Calculated properties

At the r²SCAN level, an extra Ba atom in porous OSG (SiCOH) with CH3:Si = 2:3 (q = +1, average of the lowest-energy sites of the cells) (remark: the glass is a bond-switching model) shows a Bader partial charge of barium of 1.09 e and a total magnetisation of 1 Bohr magnetons.